| compound | symmetry | theory | average volume per atom [Å^3/atom] |
|---|---|---|---|
| Cs3VTe3S | Pnma, No. 62 | r2SCAN+rVV10 | 41 |